Calculated properties

We ran HSE on the Cuᵢ–C_Si pair in alpha-quartz SiO₂ in P3₂21 (charge +2, spin 1/2, about C1 symmetry, nucleus: Cu with 3 O at 1.80 to 2.14 Å and 1 Si at 2.61 Å, part of the defect and with the most spin) (remark: transition-metal guests' couplings missed their lab check; much of the isotropic part may be the PAW potential's error; the orbital term is left out, and may be large) and found that its principal ⁶³Cu hyperfine value (smallest in size) is 83.7 MHz, its principal ⁶³Cu hyperfine value (middle in size) is 417 MHz, its principal ⁶³Cu hyperfine value (largest in size) is 1059 MHz and its core-polarization part of the isotropic ⁶³Cu hyperfine coupling is -208 MHz.